Calculated properties

Crystal & Symmetry & System & Theory & Remark & Result \\
\hline
A15 Mo3Ge & Pm-3n & r2SCAN structure & r2SCAN with spin–orbit coupling + Boltzmann transport with a constant mean free path & the same calculation in r2SCAN missed its lab check; the mean Hall coefficient's sign depends on the scattering that is assumed & ordinary Hall coefficient for ω$_{cτ}$ ≪ 1 at 295 K (R$_{H}$ < 0 for electrons) -0.398 ×10⁻¹⁰ m³/C \\
reaction CHCHCHCHCCHO* + O* → CCHCHCHCCHO* + OH* on the Ir(211) surface & - & - & rev-vdW-DF2 & a much lower path may exist & C–H distance in the transition state, breaking bond 1.35 Å; H-O bond length in the transition state (forming bond) 1.34 Å; magnitude of the imaginary vibrational wavenumber at the saddle point, slab kept rigid 1532 cm⁻¹; net QTAIM charge on the adsorbate in the transition state -1.24 e; ΔE$_{ZPE}$‡ for the forward reaction -0.18 eV \\
cleavage of the Ge–Si bond by HF in water for the GeH(SiH$_{3}$)(OH)-SiH$_{3}$ cluster model of SiGe & - & 1 M etchant, 3 more waters treated explicitly, direct channel with no intermediate adduct, distinct from the lowest-lying path found & PBE0-D3(BJ)/SMD//B3LYP-D4 & this method missed its lab check; ωB97M-V's barriers for Ge and SiGe are far above those from measured etch rates & maximum Gibbs energy rise from the reactants or any minimum to a later transition state at 25 °C 160.5 kJ/mol \\
pseudomorphic Cu on Ru(0001) & - & 3 monolayers & r2SCAN+rVV10 & - & E$_{vac}$ − E$_{F}$ 4.59 eV; minimum interatomic distance between the first monolayer and substrate Ru 2.63 Å; mean Bader charge per first-layer atom 0.03 e; absolute value of the Hirshfeld-projected spin moment per atom, top layer 0.00 μ_B; surface-layer d-band centre with respect to the Fermi level -2.38 eV \\
diffusion of the Si self-interstitial along the Σ3 (111)[1-10] symmetric tilt grain boundary in fluorite NiSi2 & - & - & PBEsol & not checked against measurements; the defect's lowest form includes an antisite, and might come apart & defect segregation energy with respect to bulk NiSi$_{2}$ (negative = bound) -3.66 eV \\
reaction [NiCl2]2(g) + 4 Si2Cl6(g) → Ni2Si(s) + 7 SiCl4(g) & - & - & RPBE//rev-vdW-DF2 & this method missed its lab check, putting depositions too far uphill & reaction energy (electronic) -6.01 eV; Gibbs free energy of reaction at 200 °C and 1 bar partial pressure of each gas -6.66 eV; Gibbs free energy of reaction at 300 °C and 1 bar partial pressure of each gas -6.76 eV; Gibbs free energy of reaction at 400 °C and 1 bar partial pressure of each gas -6.86 eV \\
gas-phase ion-pair formation e⁻ + MgCl(OtBu) → MgCl⁻ + OtBu⁺ (rearranged) + e⁻ & - & - & r2SCAN-D4//ωB97X-D3(BJ) & not checked against measurements & thermochemical threshold at 0 K 8.42 eV \\
Si(110), with one H on each top Si atom, after replacing 4.8 H per nm² by Br & - & removal of one surface atom as SiBr2(g), 1.25 nm² cell & RPBE//r2SCAN+rVV10 & not checked against measurements; an upper bound & minimum removal energy over the sites sampled, any ligands coming from the surface 3.43 eV \\
H2S adsorbed on bare InAs(110) & - & coverage 0.64 per nm², intact & ωB97M-V//r2SCAN+rVV10 & the same calculation in r2SCAN+rVV10 missed its lab check & E$_{ads}$ (negative for stable adsorption) -0.73 eV \\
polar orthorhombic (Pca21) ZrO2 with Ba on 3.12% of the cation sites and Ta on 6.25% of the cation sites & - & stress-free, one quasi-random Zr29Ta2BaO64 cell, single domain, axis 1 the long one and 3 along the polarization as counted from fluorite & LDA & not checked against measurements & piezoelectric modulus e$_{33}$ -1.87 C/m2; piezoelectric modulus e$_{31}$ -1.45 C/m2; piezoelectric modulus e$_{32}$ -1.75 C/m2; piezoelectric modulus e$_{15}$ -0.16 C/m2; piezoelectric modulus e$_{24}$ 0.84 C/m2 \\
Cs single atom + 2 V_S2 (adjacent columns) in free-standing 1H-WS$_{2}$ monolayer & - & landing site, 77 atoms in the sheet supercell & HSE06+rVV10 on r2SCAN+rVV10 geometries & - & E$_{HOMO}$ vs. vacuum level on the side with the atom -4.70 eV; LUMO energy relative to the vacuum level on the atom's side -3.77 eV \\
amorphous WO3 with 4.1 OH per nm² (a model of tungsten's native oxide) & - & reaction MoOF4 → MoOF3* + F*, 1.46 nm² cell & r2SCAN+rVV10 & one patch of a glass that a learned potential made; other bonds change too & r(Mo–O) for the bond formed, product structure 1.73 Å; r(F–W) for the bond formed, product structure 1.87 Å \\